Simulation summary

## Ba3Zr2S7 in Cmcm
r2SCAN+rVV10 results
crystal density: 4.46 g cm⁻³
cohesive energy E_c: 5.51 eV per atom

## CaLu2ZrTe6 in C2/m
G0W0 with spin-orbit coupling results
calculated electronic band gap: 0.94 eV

## Li2SiSe3 in Cmc2_1, (100) slab, against: water
band alignment (HSE06, as a correction to r2SCAN+rVV10) results
HSE06 driving force for photocatalytic H₂ evolution at pH 7: 1.10 eV
OER driving force of photogenerated holes at pH 7 from HSE06: 0.95 eV
minimum HSE06 band-edge margin of the lowest-energy surface for straddling the water redox potentials at neutral pH: 0.95 eV

## NiPd2Al2Si in P2_12_12_1, neutral vacancy on the nickel sublattice
r2SCAN results
M_tot(with vacancy) − M_tot(pristine): 0.00 μB

## B2 nickel beryllide
r2SCAN results
crystal density: 6.49 g cm⁻³
ΔE vs. competing phases: -81 meV/atom
cohesive energy E_c: 4.68 eV per atom
electronic density of states at the Fermi level N(E_F): 0.53 per eV per atom
experiment: density = 6.252 g/cm³ (X-ray density)

## Cd15SnGe8Si8P32 in P-4, (112) surface
r2SCAN results
remark: may be polar
surface energy σ: 0.73 J/m²

## Ag5Al3F14 in P4/mnc
r2SCAN+D4 results
volume: 12.4 Å³/atom

## Mn2Ru3Si in Immm
r2SCAN results
magnetization M: 0.00 μB per atom

## Ta2PdB in Cmcm
PBEsol results
calculated electronic band gap: 0.00 eV

## Zr4N5 in P2_1/m
r2SCAN results
volume: 12.6 Å³/atom

## Ba2PdSn in P21/m
r2SCAN results
magnetization M: 0.00 μB per atom

## La6Ac2O10NF in Pm
G0W0@r2SCAN results
calculated G₀W₀ quasiparticle band gap: 4.20 eV

## Nb4TlS2 in I4/mmm
r2SCAN results
magnetization M: 0.00 μB per atom

## Ca2Ti3Ge4 in P21/c
r2SCAN results
volume: 19.1 Å³/atom

## BeGa2GeAs4 in I-42m, (211) surface
r2SCAN+rVV10 results
surface energy σ: 1.01 J/m²

## Ru3Ga2As5 in I-43m
r2SCAN+rVV10 results
crystal density: 8.40 g cm⁻³
ΔE vs. competing phases: 128 meV/atom
cohesive energy E_c: 4.48 eV per atom

## Ni2Sn5 in I4/mmm
LDA results
shear modulus: 32 GPa
tensile modulus: 86 GPa

## La4Pt2ThTe8 in I-4
r2SCAN+rVV10 results
shear modulus: 27 GPa
tensile modulus: 70 GPa

## La2HfRuO6 in P2_1/c, neutral vacancy on the oxygen sublattice, O-rich limit
r2SCAN results
formation energy E_f: 5.37 eV

## Ag2MgSeI2 in Cmc21
r2SCAN results
formation energy per atom: -0.65 eV per atom

## CaMn3GaAl7Te16 in P1
r2SCAN results
crystal density: 4.53 g cm⁻³
ΔE vs. competing phases: 47 meV/atom
cohesive energy E_c: 3.33 eV per atom

## W4Al3B4 in Immm, neutral vacancy on the aluminum sublattice, Al-rich limit
r2SCAN results
formation energy E_f: 1.09 eV

## ZrCoNiAl in F-43m
r2SCAN results
volume: 14.2 Å³/atom

## spinel magnesium gallate in Fd-3m
HSE06 results
HSE06 conduction-band complexity factor: 1
m_e* (HSE06, lightest direction): 0.31 mₑ
maximum eigenvalue of the electron effective mass tensor at the HSE06 level: 0.31 mₑ
smallest HSE06 direct gap between the first and second conduction bands near the band edge: 2.89 eV
assured N_v*K* for electrons (HSE06): 1
assured HSE06 electron DOS effective mass: 0.31 mₑ